r²SCAN predicts that a suspended 1.64 nm diameter [100]-oriented nanowire of TaAs (space group I41md) (42 atoms per repeat, as Ta21As21, 300 K, current along the wire) (remark: not checked against measurements; partly reconstructed from the ideal cut; magnetic here, unlike the bulk, perhaps spuriously; functionals differ widely on its moments; its moments gain little, and may vanish with more k-points; the k-mesh may miscount a channel) has a ballistic Landauer conductance of 4.57 G₀, a ballistic conductance normalised to cross-sectional area of 0.167 ×10¹⁵ S/m², a ballistic conductance per area normalized to the bulk value of 4.10, a CRTA conductivity divided by the bulk value at identical τ of 1.19 and a majority-spin fraction of the ballistic conductance of 50 %.

r²SCAN predicts that a suspended 0.63 nm diameter [110]-oriented nanowire of Nb (space group Im-3m) (8 atoms per repeat, 300 K, current along the wire) (remark: not checked against measurements; very sensitive to the Fermi level) has a ballistic Landauer conductance of 2.84 G₀, a ballistic conductance normalised to cross-sectional area of 0.705 ×10¹⁵ S/m², a ballistic conductance per area normalized to the bulk value of 0.382 and a CRTA conductivity divided by the bulk value at identical τ of 0.250.